{"formula": "CsLiSO3·2H2O", "sg": "Cm, No. 8", "xc": "r²SCAN+rVV10", "compression modulus [GPa]": 29}